DFT results

Within r2SCAN, Lu2TaNbO8 (P2) is found to have a mass per unit volume of 8.801 g/cc, a mean nearest-neighbor separation of 1.963 Å, an a of 5.055 Å, a lattice parameter b of 5.384 Å, a c-axis length of 5.239 Å and a β (conventional cell) of 95.84 degrees. Within r2SCAN, TiTaGaAl (Pmmm) is found to have a mass per unit volume of 8.474 g/cc, a mean nearest-neighbor separation of 2.801 Å, an a of 3.940 Å, a lattice parameter b of 3.984 Å, a c-axis length of 4.064 Å and an average Ta-site bond length (12 nearest neighbors) of 2.826 Å. Nb₃VAu₃ (P6̄m2) was studied in r2SCAN (remark: not the ground state), where its mass per unit volume equals 12.36 g/cc, its mean nearest-neighbor separation equals 2.648 Å, its a equals 5.318 Å, its c-axis length equals 5.051 Å, its average nearest-neighbor distance for niobium atoms equals 2.535 Å and its average nearest-neighbor distance for vanadium atoms equals 2.956 Å. Within r2SCAN, MgHfN₂ (P3m1) is found to have a mass per unit volume of 7.713 g/cc, a mean nearest-neighbor separation of 2.075 Å, an a of 3.250 Å, a c-axis length of 5.433 Å and an average Mg-site bond length (4 nearest neighbors) of 2.119 Å. Within r2SCAN, HfAuNiZn (F-43m) is found to have a mass per unit volume of 13.25 g/cc, a mean nearest-neighbor separation of 2.729 Å, an a of 6.303 Å and an average Ni-site bond length (8 nearest neighbors) of 2.729 Å. Within r2SCAN, MnRu₂As (Fm3̄m) is found to have a mass per unit volume of 10.23 g/cc, a mean nearest-neighbor separation of 2.597 Å, an a of 5.997 Å and an average As-site bond length (8 nearest neighbors) of 2.597 Å. LaCoSi2 (Cmcm) was studied in r2SCAN, where its mass per unit volume equals 5.844 g/cc, its mean nearest-neighbor separation equals 2.526 Å, its a equals 4.192 Å, its lattice parameter b equals 16.95 Å, its c-axis length equals 4.062 Å and its average Co-site bond length (4 nearest neighbors) equals 2.304 Å. Within r2SCAN, MgGa₂SiO₆ (R3) is found to have a mass per unit volume of 5.214 g/cc, a mean nearest-neighbor separation of 1.842 Å, an a of 4.890 Å, a c-axis length of 13.28 Å and an average Si-site bond length (6 nearest neighbors) of 1.804 Å.